{"formula": "SrAg4As2", "sg": "No. 166", "xc": "r2SCAN", "D(EF) [per eV per atom]": 0.080}
{"formula": "CuAu4Si", "sg": "No. 2", "xc": "r2SCAN", "ρλ product along the least favorable axis [×10⁻¹⁶ Ω m²]": 23.2}